First-principles data

Q: What does PBEsol0 give for MoCs₂OF₅ in I4mm, tetragonal (under biaxial strain of -1.2% in the (001) plane)?
A: The volume is 20.6 Å³/atom.

Task: estimate the DFT (r2SCAN) result for TaNb6Ag in Pm-3.
Answer: density ρ 9.693 g/cm3, average nearest-neighbor distance 2.682 angstrom, unit-cell edge length a 5.253 angstrom and mean Ag-site bond distance (CN = 12) 2.943 angstrom

Task: estimate the r2SCAN+SOC result for GaCuMg₄ in I422, tetragonal (under biaxial strain of +1.5% in the (100) plane).
Answer: mean density of states in a window of roughly ±0.2 eV centred on EF 0.333 states/eV per atom and average in-plane stress (tensile positive) 0.788 GPa

Q: What does hybrid DFT (HSE06) give for Cu3Au-type Ni₃Mn ([001] axis strained by +2%, remaining dimensions unchanged)?
A: The calculated VBM–CBM gap is 0.00 eV.
In experiments on unstrained Ni3Mn (ordered fcc, Pm-3m), the band gap is 0 eV (metallic, no gap).

Q: What does PET-MAD-S 1.6 (machine-learned potential) give for Al₂InPSb₂ in P3m1, trigonal?
A: The formation energy is -0.26 eV/atom.

Q: What does PBEsol+SOC give for CsAgAlF6 in C2?
A: The mean density of states in a window of roughly ±0.2 eV centred on EF is 0.701 states/eV per atom.

Q: What does SevenNet-0 (machine-learned potential) give for strontium scandate (SrSc₂O₄) in Ama2, orthorhombic?
A: The volume is 17.6 Å³/atom.

Task: estimate the PBEsol on HSE06 bands+SOC result for BeGeN₂ in I4̄2d, tetragonal (under biaxial strain of +0.8% in the (001) plane).
Answer: electron mobility averaged over all directions at 300 K 615.3 cm²/Vs, electron mobility μn (avg. in strained plane, T = 300 K) 738.2 cm²/Vs, μe,⊥(300 K) along the strain-plane normal 369.6 cm²/Vs, one-third of the trace of the hole mobility tensor at 300 K 95.43 cm²/Vs, hole mobility at 300 K averaged over directions in the strained plane 96.22 cm²/Vs and μh,⊥ (⊥ to strained plane, T = 300 K) 93.87 cm²/Vs